DFT results

When monoclinic AlGa$_3$Se$_4$TeS (space group Pm) is calculated with HSE06 hybrid DFT, the formation energy referenced to the Pmm2 phases of Ga$_4$Se$_4$TeS and Al$_4$Se$_4$TeS is 0.926 meV atom⁻¹.